zinc nitride (space group C2/m, no. 12) by HSEsol -> volume 10.7 Å³/atom
LiNbO3-type ZnSnO3 (space group R3c), +2.25% uniaxial strain along [0001] by r2SCAN+D3(BJ)-ATM -> volume 11.3 Å³/atom
LiZnPSe4 (space group I-4, no. 82) by MACE-MPA-0 (machine-learned potential) -> bulk modulus 23 GPa
Ni3AgN (space group Pm-3m, no. 221), -3% biaxial strain in the (001) plane by DFT-PBEsol -> lowest optical phonon at the zone centre (negative if imaginary) 121.7 cm⁻¹
NiCo3 (space group Pm-3m, no. 221) by PET-OMat-S (machine-learned potential) (remark: without LO-TO splitting) -> top optical phonon 251 cm-1
Ca2SeH2 (space group I4/mmm, no. 139), on the lattice of Sr2SeH2 by BEEF-vdW (remark: without LO-TO splitting) -> top optical phonon 875 cm-1
Nb3Cr (space group Immm, no. 71) by hybrid DFT (HSE06) -> calculated band gap 0.00 eV
L21 Co2FeAl, -3% biaxial strain in the (001) plane, other dimensions held by rMS-RPBEl -> net moment 1.25 μB/atom; vs measured: unstrained Co2FeAl (L2_1, Fm-3m): saturation moment per atom 1.32 μB (4 K)
Mg3Zn2Cu (space group Cmmm, no. 65), on the lattice of Mg3Au2Cu by DFT-PBEsol -> density of states within about 0.2 eV of the Fermi level 0.294 states/eV per atom
LaTiPt2Ge2 (space group P-3m1, no. 164) by DFT-PBEsol -> elastic constant C33 170.6 GPa, elastic constant C44 44.75 GPa, Drude plasma energy (mean over directions) 3.406 eV, Drude plasma energy (in the basal plane) 3.241 eV, Drude plasma energy (along c) 3.715 eV, resistivity times mean free path, ρλ (mean over directions) 19.13 10⁻¹⁶ Ω m²
Ba2Ca2P2O (space group I4/mmm), on the lattice of Ba2Ca2As2O by hybrid DFT (HSE06) -> calculated band gap 1.32 eV
IrO2 (space group P42/mnm), +1% uniaxial strain along [100] by r2SCAN+SOC -> density of states within about 0.2 eV of the Fermi level 0.454 states/eV per atom, energy relative to the unstrained cell 0.343 meV/atom, uniaxial stress, positive in tension 1.039 GPa
CuYTe2 (space group R3m, no. 160) by HSE06+D3(BJ) (remark: without LO-TO splitting) -> top optical phonon 237 cm-1
OsSi4P4 (space group P1, no. 1), +3% uniaxial strain along [010], other dimensions held by DFT (r2SCAN) -> static permittivity 16.3
Ca2MgAl2Se6 (space group P1, no. 1) by optPBE-vdW -> energy of formation -1.29 eV/atom
Al3VO4Cl4 (space group Fmm2, no. 42), on the lattice of Sc3VO4Cl4 by rVV10 -> net moment 0.17 μB/atom
Ag2B2TeS2Se (space group C2, no. 5) by DFT-PBEsol -> volume 17.9 Å³/atom
4H-tin disulfide, +2% biaxial strain in the (0001) plane by r2SCAN+D3(BJ) -> volume 23.5 Å³/atom
Hg2CdZnTe4 (space group I-4) by DFT-PBEsol -> bulk modulus 44 GPa
CdZnS2 (space group Pmc21) by DFT (LDA) -> volume 21.5 Å³/atom
MgLu2Zn (space group Fm-3m, no. 225) by optB86b-vdW -> density of states within about 0.2 eV of the Fermi level 0.932 states/eV per atom, mean Fermi velocity 3.119 10⁵ m/s
Sc3ZrSn2 (space group P-4m2, no. 115) by HSEsol+SOC -> density of states within about 0.2 eV of the Fermi level 0.650 states/eV per atom
Ti2MoZr6N3 (space group C2/m) by DFT-PBEsol -> energy of formation -0.95 eV/atom
CdGaSbSe (space group R3m, no. 160) by DFT (r2SCAN) -> lowest optical phonon at the zone centre (negative if imaginary) 41.01 cm⁻¹